Simulation summary

When Mg$_2$Cd$_4$Se$_5$Te [Cm] is calculated with MS0 (remark: doubtful: it includes the strain energy of another functional's geometry), the ΔE$_f$ is -0.81 eV/atom.

We ran GAM on CsKMgSnS$_4$ [I222] and found that its ΔE$_f$ is -0.87 eV/atom.

We ran r²SCAN+rVV10 on HfSn4S2Se8 [P3m1] (remark: doubtful: it includes the strain energy of another functional's geometry) and found that its ΔE$_f$ is -0.68 eV/atom.

When ordered SnS$_{0.2}$Se$_{0.8}$ [I4/mmm] is calculated with DFT-r2SCAN, the ΔE$_f$ is -0.41 eV/atom.